{"compound": "AgAuGa2Se4", "space_group": "I-4", "method": "HSE06", "cell volume per atom [A^3/atom]": 24.8}
{"compound": "Hf2Zr2RuRh3", "space_group": "Cm", "method": "AM05", "remark": "doubtful: it includes the strain energy of another functional's geometry", "energy relative to the Amm2 ordering with 40% unlike pairs [meV per atom]": 14.91}